Computed values

(100)-oriented TlFe2S3 surface (P21/m, No. 11), terminated by S over Tl, from the bulk band edges by r2SCAN -> valence band maximum below the vacuum level 5.26 eV